{"formula": "otherwise clean InN(101̄0) surface", "case": "reaction GeH4(g) + NH2* → NH(GeH3)* + H2(g) (exchange with a surface group; the two bonds swap partners) at a surface In atom, N-H at a neighbouring site, 1.61 nm² periodic surface cell", "xc": "r2SCAN+rVV10", "remark": "the surface rearranged as it relaxed", "d_Ge-N (new bond, final state) [Å]": 1.80}